formula & space group & system & method & remark & result \\
\hline
Li8HfO6 & R-3 & - & SCAN & doubtful & mean electron mass 1.54 m_e \\
CdI2-type tin diselenide & - & +5.4% [1-100]/[0001] shear strain & rev-vdW-DF2 & - & energy relative to the unstrained cell 2.025 meV/atom; shear stress 0.421 GPa \\
GdAgS2 & R3m & - & GGA-PBE & - & lattice constant a 4.422 Å; lattice constant c 19.11 Å; density 5.068 g/cm³; mean distance to the nearest neighbour 2.581 Å; shortest distance from Ag to its first shell of neighbours 2.561 Å; longest distance from Ag to its first shell of neighbours 2.822 Å \\
TaWC$_2$ & C2/m, No. 12 & - & LDA & - & density of states within about 0.4 eV of the Fermi level 0.391 states/eV per atom \\
ordered Hf$_{0.8}$Zr$_{0.2}$Se$_2$ & P-3m1, No. 164 & (0001) in-plane biaxial strain of -0.8% & LDA & - & calculated smallest direct gap 1.002 eV \\
Zn4ZrSb2As2 & P4/mmm & -3% biaxial strain in the (001) plane & GGA-PBEsol & - & lattice constant a 3.817 Å; lattice constant c 12.93 Å; density 6.578 g/cm³; mean distance to the nearest neighbour 2.625 Å; shortest distance from Zn to its first shell of neighbours 2.594 Å; longest distance from Zn to its first shell of neighbours 2.699 Å \\
Hf$_2$VSe$_6$ & - & 2D sheet, -1.2% in-plane biaxial strain & GGA-PBEsol & - & mean distance to the nearest neighbour 2.562 Å; height between the outermost atoms 3.266 Å; shortest distance from Hf to its first shell of neighbours 2.599 Å; longest distance from Hf to its first shell of neighbours 2.671 Å \\
Cd$_8$S$_2$Se$_3$Te$_3$ & Pm, No. 6 & - & PET-MAD-S 1.6 (machine-learned potential) & - & energy of formation -0.68 eV/atom \\